First-principles data

compound, symmetry, method, result
Cs2Te4O9, No. 122, LAK, total magnetic moment per atom 0.00 μB per atom
Be2TeSe, No. 115, HSE06, calculated band gap 2.60 eV